SrIrP (strontium iridium phosphide) [#198], r2SCAN structure / r²SCAN + SOC + Boltzmann transport with a constant mean free path (remark: the same calculation in r2SCAN missed its lab check) / normal Hall coefficient at 295 K (low field, negative for n-type conduction) 9.60 ×10⁻¹⁰ m³/C